Q: What does HSE06 give for a F–H defect pair (F_i–H_i) in monoclinic ZrO2 (charge -1, spin 1/2, about C1 symmetry, nucleus: Zr with 7 O at 2.05 to 2.28 Å, 5.74 Å from the atom with the most spin) (remark: hardly checked against measurements for such a metal; this charge is never the stable one; the orbital term is left out, and may be large; the isotropic part lacks core polarization)?
A: The axial hyperfine parameter b of ⁹¹Zr (defined by A∥ = a + 2b) is 0.31 MHz.

Task: estimate the DD-PBE0 on HSE06 geometries result for Sb on Hf's site in HfZrO4 in Pc (polar orthorhombic phase, Hf and Zr in alternate (001) planes, charge -2, spin 1/2, about C1 symmetry, nucleus: Zr with 7 O at 2.08 to 2.29 Å, 3.33 Å from the atom with the most spin) (remark: hardly checked against measurements for such a metal; this charge is never the stable one; a lower, rearranged state exists; the orbital term is left out, and may be large; the isotropic part lacks core polarization).
Answer: axial hyperfine parameter b of ⁹¹Zr (defined by A∥ = a + 2b) -8.97 MHz

Q: What does r2SCAN on HSE06 geometries give for N on O's site in ZrSiO4 in I41/amd (charge 0, spin 1/2, about Cs symmetry, nucleus: Zr with 7 O at 2.12 to 2.30 Å and 1 N at 2.19 Å, 2.19 Å from the atom with the most spin) (remark: the isotropic part lacks core polarization; in a test radical the isotropic part was over 25% off the all-electron value)?
A: The axial hyperfine parameter b of ⁹¹Zr (defined by A∥ = a + 2b) is -0.99 MHz.

Task: estimate the PBEsol on HSE06 geometries result for Zr on Al's site in alpha-Al2O3 in R-3c (charge -1, spin 1, about C3 symmetry, nucleus: Zr with 6 O at 2.12 to 2.23 Å, part of the defect and with the most spin) (remark: hardly checked against measurements for such a metal; the orbital term is left out, and may be large; the isotropic part lacks core polarization).
Answer: axial hyperfine parameter b of ⁹¹Zr (defined by A∥ = a + 2b) 9.43 MHz